Within BEEF-vdW, Au$_4$InPd (P$\bar{1}$) is found to have a DOS within ~0.4 eV of E$_F$ of 0.338 states/eV per atom.

Within SCAN+rVV10, Bi$_2$Pd (Pa$\bar{3}$) is found to have a DOS within ~0.4 eV of E$_F$ of 0.432 states/eV per atom.

Mo$_2$NbSe$_8$V (Pmm2) was studied in r2SCAN+D3(BJ), where its DOS within ~0.4 eV of E$_F$ equals 0.406 states/eV per atom, its spin polarization near E$_F$ equals -19.18 % and its highest spin moment of any atom equals 0.905 Bohr magnetons.

In3AsS2 (C2/m) was studied in LDA, where its DOS within ~0.4 eV of E$_F$ equals 0.268 states/eV per atom.

Sn3WS6Se2 (P3m1) was studied in mBEEF, where its DOS within ~0.4 eV of E$_F$ equals 0.173 states/eV per atom.

Y3PdAg2 (P4/mmm) was studied in optB88-vdW, where its DOS within ~0.4 eV of E$_F$ equals 0.777 states/eV per atom.

Pt4S2SeOTe4 (Cm) was studied in optPBE-vdW, where its DOS within ~0.4 eV of E$_F$ equals 0.299 states/eV per atom and its formation energy referenced to the P3m1 phases of Pt$_2$SSeTe$_2$ and Pt$_2$SOTe$_2$ equals 17.98 meV/atom.

Within LDA, CoNi$_2$ (Fmmm) is found to have a DOS within ~0.4 eV of E$_F$ of 1.300 states/eV per atom, a spin polarization near E$_F$ of -58.32 % and a highest spin moment of any atom of 1.617 Bohr magnetons.

Within PBEsol, As$_2$SeTeTi$_2$ (Imm2) (remark: doubtful: it relaxed to a cell whose proportions differ from the given one's by over 8%) is found to have a DOS within ~0.4 eV of E$_F$ of 0.201 states/eV per atom, a maximum zone-centre vibrational frequency of the computational cell of 314.6 cm-1 and a formation energy referenced to the Immm phases of TiAsTe and TiAsSe of 20.35 meV/atom.

Nb$_2$Ti$_6$VZn$_3$ (Cmmm) was studied in r2SCAN, where its DOS within ~0.4 eV of E$_F$ equals 1.258 states/eV per atom.

Within MS0, AlB2-type TiB2 (P6/mmm) is found to have a DOS within ~0.4 eV of E$_F$ of 0.141 states/eV per atom.

Within r2SCAN, Al$_3$Nb$_2$TaTi$_3$W$_3$ (Cmm2) is found to have a DOS within ~0.4 eV of E$_F$ of 0.531 states/eV per atom, a maximum zone-centre vibrational frequency of the computational cell of 334.2 cm-1 and a formation energy referenced to the P4mm phases of TiNbWAl and TiTaWAl of 0.363 meV/atom.

Within SCAN, AsCaPd$_2$Si (Fmm2) is found to have a DOS within ~0.4 eV of E$_F$ of 0.443 states/eV per atom.

AlBa$_2$MgZn (Cm) was studied in LDA, where its DOS within ~0.4 eV of E$_F$ equals 0.767 states/eV per atom.

Al$_3$GaTe$_4$ (Pm$\bar{3}$m) was studied in LDA, where its DOS within ~0.4 eV of E$_F$ equals 0.346 states/eV per atom and its maximum zone-centre vibrational frequency of the computational cell equals 167.3 cm-1.

Within PBEsol, MgFe2O3 (Immm) is found to have a DOS within ~0.4 eV of E$_F$ of 0.440 states/eV per atom, a spin polarization near E$_F$ of -78.67 %, a maximum zone-centre vibrational frequency of the computational cell of 494.1 cm-1 and a highest spin moment of any atom of 3.494 Bohr magnetons.

LaYH4 (P4/mmm) (1 + 1 superlattice) was studied in HISS, where its DOS within ~0.4 eV of E$_F$ equals 0.219 states/eV per atom, its G$_H$ equals 52.03 GPa, its Young's modulus (Voigt–Reuss–Hill average) equals 127.5 GPa, its Voigt-Reuss-Hill Poisson ratio ν$_{VRH}$ equals 0.225, its longitudinal acoustic velocity (polycrystalline average) equals 5.506 km s⁻¹ and its transverse elastic wave velocity in the polycrystal equals 3.280 km s⁻¹.

Within HSE06, FeHfS$_2$ (P$\bar{3}$1m) (remark: not the ground state) is found to have a DOS within ~0.4 eV of E$_F$ of 0.280 states/eV per atom, a spin polarization near E$_F$ of -44.48 % and a highest spin moment of any atom of 2.971 Bohr magnetons.

Within LDA, Fe$_6$Hf$_2$Sn$_3$Ti (Immm) is found to have a DOS within ~0.4 eV of E$_F$ of 0.594 states/eV per atom.

Within r2SCAN+SOC, CGeSi$_{10}$ (Cm) is found to have a DOS within ~0.4 eV of E$_F$ of 0.051 states/eV per atom.

Within r2SCAN, Mo$_5$Sc (P4/mmm) is found to have a DOS within ~0.4 eV of E$_F$ of 0.777 states/eV per atom.

Ti3CoIr2Al6 (Cmmm) (at 5 GPa) was studied in r2SCAN, where its DOS within ~0.4 eV of E$_F$ equals 0.590 states/eV per atom.

InNi$_3$ (P6$_3$/mmc) was studied in r2SCAN, where its DOS within ~0.4 eV of E$_F$ equals 0.820 states/eV per atom, its spin polarization near E$_F$ equals -45.77 % and its highest spin moment of any atom equals 0.328 Bohr magnetons.

Within r2SCAN, Au$_6$In (C2/m) is found to have a DOS within ~0.4 eV of E$_F$ of 0.276 states/eV per atom and a maximum zone-centre vibrational frequency of the computational cell of 132.1 cm-1.

zinc-blende gallium bismuthide (F$\bar{4}$3m) was studied in PBEsol, where its DOS within ~0.4 eV of E$_F$ equals 0.120 states/eV per atom, its G$_H$ equals 21.49 GPa, its Young's modulus (Voigt–Reuss–Hill average) equals 55.09 GPa, its C$_{11}$ equals 61.14 GPa, its C$_{12}$ equals 32.59 GPa and its C$_{44}$ equals 28.26 GPa.

Within r2SCAN+rVV10, Cu$_2$Mg$_3$O$_6$Zn (Pm) is found to have a DOS within ~0.4 eV of E$_F$ of 0.139 states/eV per atom and a spin polarization near E$_F$ of 13.27 %.

Within HSE06, CoFeNNiZn (Pmmm) is found to have a DOS within ~0.4 eV of E$_F$ of 0.205 states/eV per atom, a spin polarization near E$_F$ of -40.31 % and a highest spin moment of any atom of 2.711 Bohr magnetons.

Within r2SCAN+D3(BJ), Se$_8$Sn$_3$Ti (P2/m) is found to have a DOS within ~0.4 eV of E$_F$ of 0.249 states/eV per atom.

Within HSE06+D3(BJ), S$_7$SeTi$_2$W$_2$ (P3m1) is found to have a DOS within ~0.4 eV of E$_F$ of 0.156 states/eV per atom.

Ag$_4$CaSr (Cm) was studied in PBEsol, where its DOS within ~0.4 eV of E$_F$ equals 0.384 states/eV per atom, its maximum zone-centre vibrational frequency of the computational cell equals 165.1 cm-1 and its formation energy referenced to the Imma phases of CaAg$_2$ and SrAg$_2$ equals 6.133 meV/atom.

PbPtSeTe (Amm2) was studied in rVV10, where its DOS within ~0.4 eV of E$_F$ equals 0.558 states/eV per atom and its maximum zone-centre vibrational frequency of the computational cell equals 187.9 cm-1.

Within HSE06, C$_5$Nb$_4$SiW$_2$ (P3m1) is found to have a DOS within ~0.4 eV of E$_F$ of 0.410 states/eV per atom.